crystal, space group, case, functional, remark, substitution energy [eV]
monoclinic BiSb3Se4Te2, Cm, "S incorporated on the Se sublattice (site 2 of 4), 1-in-12 replacement", HSE06+D3(BJ), doubtful: it includes the strain energy of another functional's geometry, 0.02
monoclinic Y2Sc3AlN6, C2, "Mg incorporated on the Sc sublattice (site 2 of 3), 1-in-12 replacement", r2SCAN+SOC, -, 3.40
trigonal TiPt4S3Se7, P3m1, "I incorporated on the S sublattice (site 1 of 3), 1-in-9 replacement", rev-vdW-DF2, doubtful: it includes the strain energy of another functional's geometry, 0.84
hexagonal Rh6BSn4, P6_3/mmc, "P incorporated on the B sublattice, 1-in-4 replacement", r2SCAN+SOC, doubtful: it includes the strain energy of another functional's geometry, 0.33
tetragonal CaNi4AsP2, P4/mmm, "Se incorporated on the P sublattice, 1-in-8 replacement", DFT (PBEsol), -, 0.75
monoclinic LaZn3In, C2/m, "Cd incorporated on the Zn sublattice (4-fold site), 1-in-18 replacement", DFT (PBEsol), -, 0.04
trigonal GeBi4Te7, P-3m1, "Ti incorporated on the Ge sublattice, 1-in-4 replacement", PET-OMat-S (machine-learned potential), doubtful: it includes the strain energy of another functional's geometry, -0.78
monoclinic Cu2RhSe4, P2/m, "Br incorporated on the Se sublattice (next to 2 Cu and 2 Rh), 1-in-16 replacement", HSE06 hybrid DFT, -, -0.32
orthorhombic RbMnO4, Pnma, "Tc incorporated on the Mn sublattice, 1-in-4 replacement", r2SCAN meta-GGA, -, -1.48
pyrite-type RuO2, -, "As incorporated on the Ru sublattice, 1-in-8 replacement", MACE-MPA-0 (machine-learned potential), -, 0.20
stannite Cu2ZnSiTe4, I-42m, "Rh incorporated on the Cu sublattice, 1-in-10 replacement", DFT (PBEsol), doubtful, 1.02
trigonal TaNb2N3, P-3m1, "P incorporated on the N sublattice (site 4 of 4), 1-in-24 replacement", OFR2, doubtful: it includes the strain energy of another functional's geometry, 4.00